## CdBiSbF8 (space group Cm)
rVV10 results
electron band mass: 1.25 m_0

## tin oxide (SnO2) (space group Pmn21)
DFT (r2SCAN) results
ΔHf: -1.69 eV atom⁻¹
experiment: SnO2 (tetragonal, P42/mnm): formation enthalpy = -577.6 kJ/mol (298.15 K)

## SrLaFe2O6 (space group Fm-3m)
r2SCAN+rVV10 results
remark: doubtful: the cell and its end members may not have kept one structure
alloy formation enthalpy from the Pm-3m parent compounds SrFeO3 and LaFeO3: -45.10 meV atom⁻¹

## europium iron germanide (EuFeGe3) (space group I4mm)
DFT (r2SCAN) results
minimum optical phonon frequency ω_min at the Γ point (imaginary modes negative): 83.90 cm^-1

## Al4N2AsSb (space group Pmm2)
DFT (PBEsol) results
N(E) within ~0.4 eV of EF: 0.190 states/eV per atom

## AgCuCdSiTe4 (space group I-4), -1% biaxial strain parallel to (110)
DFT (r2SCAN) results
remark: without LO-TO splitting
highest phonon wavenumber at q = 0 (without LO–TO splitting): 348 cm^-1

## Cd-Rh-In compound CdRh2In (space group Fm-3m)
HISS results
minimum optical phonon frequency ω_min at the Γ point (imaginary modes negative): 170.5 cm^-1

## MgZnSeTe (space group Cc)
DFT (LDA) results
ΔHf: -0.77 eV atom⁻¹